Sr2InSn3 in Cm; DFT (r2SCAN); small-sphere absorption in water over the 400–700 nm range 13 μm²/μm³; small-sphere absorption in water over the 700–1350 nm range 5.3 μm²/μm³
Cu3 In1 S4 in I-42m, No. 121; DFT (r2SCAN); modulus of rigidity (G) 21.7 GPa; elastic modulus (E) 59.9 GPa; Poisson's ratio 0.38; ρ 4.70 g/cm3; bulk modulus (K) 82.2 GPa; universal anisotropy index (5G_V/GR + KV/KR − 6) 1.6
Au1 Ba1 Sn2 in C2/c, No. 15; DFT (r2SCAN); principal EFG component Vzz at the Ba site 2.13 ×10²¹ V/m²; barium electric field gradient (EFG) asymmetry parameter 0.17; modulus of the barium nuclear quadrupole coupling e²Qq/h 12.2 MHz; highest Ba NQR frequency 6.11 MHz; principal EFG component Vzz at the Sn site -13.6 ×10²¹ V/m²; tin electric field gradient (EFG) asymmetry parameter 0.66
Pt1 S3 Y8 in P63mc, No. 186; r²SCAN+rVV10; number of 4d electrons per yttrium atom in filled states 2.0; occupied Y 4d band centre relative to EF -1.98 eV; number of 5d electrons per platinum atom in filled states 8.9; occupied Pt 5d band centre relative to EF -4.01 eV; number of 3p electrons per sulfur atom in filled states 4.6; occupied S 3p band centre relative to EF -5.16 eV
ψ-Au3In2; DFT (r2SCAN); λ_dip (reflectance) 520 nm; minimum reflectance of the dip 69 %
O6 Sc1 Sr2 Ta1 in C2/m, No. 12; r²SCAN shifted to the HSE06 gap; index of refraction for b-polarized light (589 nm) 2.04; refractive index at 589 nm normal to the bc plane 2.04; refractive index n in the crystallographic c direction at λ = 589 nm 2.05
La4Cu4O4SeS3 in P4mm; r²SCAN shifted to the HSE06 gap; RI at 589 nm (polarization ⊥ c) 2.68; refractive index n in the crystallographic c direction at λ = 589 nm 2.53
Al3 Co1 Ti2 in P63/mmc, No. 194; DFT (r2SCAN); ħω_p (intraband, unscreened) 2.49 eV; minimum unscreened plasma energy over polarizations 2.39 eV; lowest bulk plasmon energy 17.65 eV; solar-weighted absorptance of an optically thick sample 43 %; daylight transmittance of a 10 nm film 21 %; hyperbolic bandwidth 0.00 eV
ScMgPd2Al4 in Amm2; DFT (r2SCAN); ħω_p (intraband, unscreened) 4.67 eV; minimum unscreened plasma energy over polarizations 4.20 eV; lowest bulk plasmon energy 15.12 eV; localised surface plasmon Q factor (−ε1/ε2) for 633 nm light 0.11; solar-weighted absorptance of an optically thick sample 37 %; daylight transmittance of a 10 nm film 24 %
Br5 H1 Pb1 Rb2 in Cmc21, No. 36; r²SCAN+rVV10; mean atomic volume 32.5 A^3/atom
Ca1 Mg30 Ni1 O32 in P4/mmm, No. 123; r²SCAN+U; valence band edge splitting ΔEv between spin channels 0.83 eV; width of the fully spin-polarized energy window above the CBM 0.70 eV
Hf1 O5 Y2 in Pnma, No. 62; r²SCAN with spin–orbit coupling; spin-splitting energy ΔE (VB) 0.00 meV; VB spin-splitting coefficient α 0.00 eV Å; magnitude of the conduction-band spin splitting 0.00 meV; spin-splitting parameter α of the conduction band 0.00 eV Å
Hf1 Mg1 Pt1 in P4/nmm, No. 129; DFT (r2SCAN); CIE L* 84; a* -4; CIELAB yellow-blue coordinate b* 12; CIE 1976 a,b chroma 12
Ce1 F5 Rb1 in C2/c, No. 15; DFT (r2SCAN); splitting of the top two valence bands 0.00 eV
K2NaCrH6 in Fm-3m; DFT (r2SCAN); Cr–H nearest-neighbor distance 1.75 angstrom; Na–H nearest-neighbor distance 2.30 angstrom; K–H nearest-neighbor distance 2.88 angstrom
Al2 Cu2 La3 in Immm, No. 71; DFT (r2SCAN); ρ 5.69 g/cm3